DFT results

At the PBEsol on r2SCAN geometries level, vacancy-mediated palladium diffusion in Ti₂AlC (P6₃/mmc) (replacing aluminum, with an aluminum-site vacancy as its partner) (remark: not checked against measurements; activation energies built on it missed their lab check) shows a migration barrier (within the (001) plane) of 0.91 eV and a top of the highest hop in which the guest moves (above the lowest guest-vacancy pair) of 0.23 eV.
At the LAK on r2SCAN geometries level, a Ga atom (bonded to 4 O; 3.96 Å from the defect) at an O vacancy (charge 0; the missing O was bonded to 3 Ga; nearest metals Ga at 1.5 Å, Ga at 2.0 Å, Ga at 2.1 Å, In at 3.5 Å and Ga at 3.7 Å) in amorphous In-Ga oxide (In:Ga = 1:5) (remark: such values missed their lab check; a learned potential made the glass) shows a quadrupole coupling C_Q of ⁷¹Ga of 15.7 MHz.
At the HSEsol level, F on O's site next to a vacancy of La in rhombohedral LaAlO3 (R-3c) (in its lowest form at each charge) (remark: not checked against measurements) shows a transition level above valence band (0/-1) of 0.48 eV.
According to DFT-HSE06, nitrogen incorporated on the oxygen sublattice adjacent to hafnium incorporated on the aluminum sublattice (NO–HfAl) in α-aluminum(III) oxide (R3̄c) (charge +1, spin 1/2, about C1 symmetry, nucleus: O with 3 Al at 1.85 to 2.02 Å and 1 Hf at 1.97 Å, 4.06 Å from the atom with the most spin) has a net p spin on the atom (in its PAW sphere) of 0.014 electrons.
According to rev-vdW-DF2, an ordered monolayer of the thiol C18H38S (R-SH → RS* + ½ H2, R = octadecyl) on bare (001) face of tetragonal W₂N adopting the β-Mo₂N structure (Γ = 3.64 molecules nm⁻², 2/cell) (remark: this kind of calculation missed its lab check; such changes were mostly too negative) has a change in work function on coating of -0.68 eV.
According to r2SCAN+rVV10, the reaction BCl* → B* + Cl* (decomposition of an adsorbed fragment; the group's Cl moves to a surface Ge atom that is two bonds from its site) bridging the two atoms of one dimer (Ge and Ge) on otherwise clean Si(001)-2×1 with a top layer of Ge (cell area 2.36 nm²) (remark: its k-points omit Γ, so the gap may be too wide; the reference surface isn't in its lowest form) has a highest occupied level of the slab (before the step, relative to vacuum) of -5.19 eV and a lowest unoccupied level of the slab (before the step, relative to vacuum) of -4.46 eV.
At the LAK on r2SCAN geometries level, an O atom (bonded to 1 In and 2 Ga; 3.09 Å from the defect) at interstitial H (charge -1; as H on metal; nearest metals Ga at 1.6 Å, In at 2.5 Å, In at 2.8 Å, In at 3.0 Å and Ga at 3.2 Å) in amorphous In-Ga oxide (In:Ga = 2:1) (remark: such values missed their lab check; a learned potential made the glass; usually not the lowest form at this charge) shows a quadrupole coupling C_Q of ¹⁷O of 4.26 MHz.
According to r2SCAN ΔSCF on r2SCAN+rVV10 geometries, a C atom (in C12H33HfN4; bonded to 3 H and N; 2.3 Å above the adsorbate-free surface's top heavy atom; one of 2 alike) of reacted Hf(NEtMe)4 (turned into C12H33HfN4 (with H from the slab, on O)) on α-quartz SiO2(0001) with 9.7 geminal silanols per nm² (coverage 0.70 per nm²) (remark: not checked against measurements; other products may be lower) has a core-level C 1s binding-energy shift (relative to C bonded to 3 H and N in gaseous Hf(NEtMe)4, a mean over 4 such atoms) of 0.03 eV, an initial-state part of the C 1s shift (relative to C bonded to 3 H and N in gaseous Hf(NEtMe)4, a mean over 4 such atoms) of 0.79 eV and a final-state (screening) part of the C 1s shift (relative to C bonded to 3 H and N in gaseous Hf(NEtMe)4, a mean over 4 such atoms) of -0.76 eV.